Computed values

r²SCAN run on 4H-SiC (P63mc), O on C's site next to interstitial H, 4H polytype, charge -1, C1 symmetry, local vibrational mode: the highest of 4 finished: H→D isotope shift of the defect's harmonic vibrational frequency = -535.6 cm-1, harmonic isotopic frequency ratio ω_H/ωD (D substituted for the H atom of the defect) = 1.394
r²SCAN run on alpha-quartz SiO2, C–P defect pair (C_Si–P_Si), charge +1, C1 symmetry, local vibrational mode: the 3rd highest of 4, mainly a stretch of O-P (remark: its lab check passed, but had no case like this) finished: harmonic isotopic shift on replacing ¹⁶O with ¹⁸O at a site 1.46 Å from the defect's P = -31.8 cm-1
r²SCAN run on wurtzite GaN (P63mc), interstitial N next to interstitial N, charge +2, Cs symmetry, local vibrational mode: the 6th highest of 8 found about its light atoms, mostly of atoms other than the defect's N and N, in a phonon gap (remark: its lab check passed, but had no case like this; the defect has a further local mode, which wasn't calculated) finished: change in harmonic vibrational wavenumber upon ¹⁵N labeling of both ¹⁴N atoms in the defect = -1.6 cm-1
r²SCAN run on beta-Si3N4 (P63/m, #176), B–C defect pair (B_Si–C_Si), charge 0, C1 symmetry, local vibrational mode: the 2nd highest of 5 (remark: may lie within the host's longitudinal optical band) finished: change in harmonic vibrational frequency upon ¹⁵N labeling of one ¹⁴N located 1.42 Å from the C of the defect = -4.5 cm-1
r²SCAN run on alpha-Al2O3 (R-3c), Mg on Al's site next to interstitial H, charge +2, C1 symmetry, local vibrational mode: the 3rd highest of 3, a bend or wag of H across its bond to O finished: harmonic isotopic shift on replacing ¹⁶O with ¹⁸O at a site 1.00 Å from the defect's H = -3.0 cm-1
r²SCAN run on diamond cubic Si (Fd-3m), interstitial C next to interstitial H, charge +1, Cs symmetry, local vibrational mode: the 7th highest of 7, mostly of atoms other than the defect's H and C finished: harmonic vibrational frequency shift on substituting ¹³C for the defect's ¹²C = -1.7 cm-1
r²SCAN run on ZnGaInO4 (P2/m, #10), Li–Si defect pair (Li_Zn–Si_Ga), Ga and Zn ordered in rows, charge 0, C1 symmetry, local vibrational mode: the 2nd highest of 4 (remark: its lab check passed, but had no case like this) finished: ²⁸Si→³⁰Si isotope shift of the harmonic frequency for the defect's Si atom = -11.0 cm-1, harmonic isotopic shift on replacing ¹⁶O with ¹⁸O at a site 1.64 Å from the defect's Si = -17.7 cm-1
r²SCAN run on monoclinic ZrO2, Ca–H defect pair (Ca_Zr–H_i), charge -1, C1 symmetry, local vibrational mode: the highest of 2, mainly a stretch of O-H (remark: rough, as the stretch pulls hard on its neighbours) finished: H→D isotope shift of the defect's harmonic vibrational frequency = -871.1 cm-1, harmonic isotopic frequency ratio ω_H/ωD (D substituted for the H atom of the defect) = 1.372, harmonic isotopic shift on replacing ¹⁶O with ¹⁸O at a site 0.99 Å from the defect's H = -11.0 cm-1
r²SCAN run on monoclinic HfO2 (P21/c, #14), Zr–H defect pair (Zr_Hf–H_i), charge +1, C1 symmetry, local vibrational mode: the highest of 2, mainly a stretch of O-H finished: H→D isotope shift of the defect's harmonic vibrational frequency = -952.1 cm-1, harmonic isotopic frequency ratio ω_H/ωD (D substituted for the H atom of the defect) = 1.375, harmonic isotopic shift on replacing ¹⁶O with ¹⁸O at a site 0.98 Å from the defect's H = -10.9 cm-1
r²SCAN run on β-Ga2O3 (C2/m, #12), H–H defect pair (H_i–H_i), charge 0, Cs symmetry, local vibrational mode: the 2nd highest of 4, mainly a rattling of the whole H2 molecule (remark: the structure may be metastable in r2SCAN) finished: harmonic isotopic wavenumber shift for H → D substitution at both H sites of the defect = -307.1 cm-1, harmonic H/D frequency ratio with both H atoms of the defect replaced by D = 1.368
r²SCAN run on Si2N2O (Cmc21), C on N's site next to C on N's site, charge +2, C1 symmetry, local vibrational mode: the highest of 2, shared by the defect's C and C (remark: its lab check passed, but had no case like this; the structure may be metastable in r2SCAN; may lie within the host's longitudinal optical band) finished: harmonic vibrational frequency shift on substituting ¹³C for both ¹²C atoms of the defect = -45.4 cm-1, Δω_harm (²⁸Si→³⁰Si, one Si at 1.75 Å from defect C) = -1.4 cm-1
r²SCAN run on ordered Hf0.5Zr0.5O2 (Pc, #7), C–H defect pair (C_O–H_i), polar orthorhombic phase, Hf and Zr in alternate (001) planes, charge -3, at a 4-fold site of O, C1 symmetry, local vibrational mode: the 2nd highest of 4 (remark: the structure may be metastable in r2SCAN) finished: H→D isotope shift of the defect's harmonic vibrational frequency = -350.5 cm-1, harmonic isotopic frequency ratio ω_H/ωD (D substituted for the H atom of the defect) = 1.378
r²SCAN run on hexagonal BN, vacancy–H defect pair (V_B–H_i), at the measured lattice, charge 0, Cs symmetry, local vibrational mode: the only one, mainly a stretch of N-H finished: H→D isotope shift of the defect's harmonic vibrational frequency = -889.2 cm-1, harmonic isotopic frequency ratio ω_H/ωD (D substituted for the H atom of the defect) = 1.365, change in harmonic vibrational frequency upon ¹⁵N labeling of one ¹⁴N located 1.02 Å from the H of the defect = -7.5 cm-1
r²SCAN run on Ge, interstitial H, at the measured lattice, charge +1, D3d symmetry, local vibrational mode: the highest of 2, an asymmetric Ge-H-Ge stretch (remark: rough, as the stretch pulls hard on its neighbours) finished: H→D isotope shift of the defect's harmonic vibrational frequency = -566.8 cm-1, harmonic isotopic frequency ratio ω_H/ωD (D substituted for the H atom of the defect) = 1.410
r²SCAN run on zinc-blende SiGe (F-43m), interstitial F next to interstitial O, an ordered alloy, charge -1, Cs symmetry, local vibrational mode: the 5th highest of 7 found about its light atoms, in a phonon gap (remark: its lab check passed, but had no case like this; the defect has a further local mode, which wasn't calculated) finished: Δω_harm (²⁸Si→³⁰Si, one Si at 1.63 Å from defect O) = -3.2 cm-1